Li₂TaNbO₆ [R3], biaxial ε∥ = -0.8%, (0001) plane | DFT (PBEsol) (remark: doubtful) | electron band mass 1.36 mₑ